{"compound": "La3NiGa", "space_group": "C2/m", "method": "DFT-r2SCAN", "CIELAB lightness L*": 81, "colour parameter a*": 0.00, "CIELAB b*": 0.00, "CIE 1976 a,b chroma": 0.00}